Computed values

Q: What does PBE+D3(BJ) give for ceria (CeO₂) (Fm3̄m, No. 225)?
A: The lowest optical phonon at the zone centre (negative if imaginary) is 297.5 cm⁻¹.

Q: What does DFT-PBEsol give for SrAl₂ZrO₆ (P4/mmm, No. 123)?
A: The calculated smallest direct gap is 2.310 eV.

Q: What does PET-OMat-S (machine-learned potential) give for Sn2GeSi (Pmm2) (+1% biaxial strain in the (001) plane)?
A: The lowest optical phonon at the zone centre (negative if imaginary) is 58.49 cm⁻¹.

Task: estimate the DFT-PBE result for CdCu (Amm2, No. 38).
Answer: density of states within about 0.2 eV of the Fermi level 0.329 states/eV per atom and mean Fermi velocity 12.14 10⁵ m/s